First-principles data

C7H14Ag2N4S2 in P-1, (001) facet, terminated by N over AgC, from the bulk band edges
functional: r²SCAN+rVV10
CBM depth below vacuum: 3.19 eV

Gd3MoO7 in P212121, (011) facet, terminated by half a plane of O over 2 O, O, 3 O, 2 Gd, Gd2Mo2, 2 Gd, 3 O, O, 2 O, 2 O and O, from the bulk band edges
functional: HSE06 hybrid DFT
CBM depth below vacuum: 3.33 eV

Ba2Zn3As2O2 in I4/mmm, (101) facet, terminated by ZnO over As, from the bulk band edges
functional: HSE06 hybrid DFT
CBM depth below vacuum: 3.48 eV

SrCa2V2O8 in R-3, (01-12) facet, terminated by O over Ca, from the bulk band edges
functional: HSE06 hybrid DFT
CBM depth below vacuum: 2.31 eV

Cu2HgO4 in I41/amd, (105) facet, terminated by O over HgO (out of HgO3), 2 Cu (out of 3 Cu) and HgO3, from the bulk band edges
functional: r2SCAN meta-GGA
CBM depth below vacuum: 5.77 eV

Ni4TiGeO8 in F-43m, (311) facet, terminated by half a plane of Ni over 4 O and Ti, from the bulk band edges
functional: r²SCAN+U
CBM depth below vacuum: 2.79 eV

ZnBeSi2N4 in I-4, (102) facet, terminated by ZnBeSi2N3 over N, from the bulk band edges
functional: r2SCAN meta-GGA
CBM depth below vacuum: 2.56 eV

K3BP2 in C2/c, (110) surface, ending in P over K, from the bulk band edges
functional: HSE06 hybrid DFT
CBM depth below vacuum: 1.59 eV